Calculated properties

Sr₂CuO₃ [Immm, #71], +2.4% equibiaxial strain in (001) | r2SCAN meta-GGA | mean density of states in a window of roughly ±0.2 eV centred on E_F: 0.112 states/eV per atom | strain energy: 9.262 meV per atom | direction-averaged in-plane stress σ_ip (positive for tension): 4.061 GPa
LaPt₄Zn [Cmmm, #65] | GGA-PBEsol | mean atomic volume: 17.9 A^3/atom
Zr₂NbVN₄ [P3m1, #156] | DFT-LDA | mean atomic volume: 10.5 A^3/atom
Sc2H2IBr3 [P3m1] | r2SCAN+D3(BJ) | ΔH_f: -1.58 eV atom⁻¹
In₂Te₅(I) | PET-OMat-S+D3(BJ) (machine-learned potential) | ΔH_f: -0.20 eV atom⁻¹ [experiment: In2Te5 (phase not stated): formation enthalpy = -191.7 kJ/mol]
CoSb3 [Im-3] | GGA-PBEsol | calculated band gap E_g: 0.27 eV [experiment: band gap = 0.23 eV (skutterudite)]
Bi₂TlO₄F [C2/m, #12] | r2SCAN meta-GGA | mean atomic volume: 14.7 A^3/atom
cubic perovskite CsCaCl₃ [Pm3̄m, #221] | MS-PBEl | calculated min. direct gap: 6.428 eV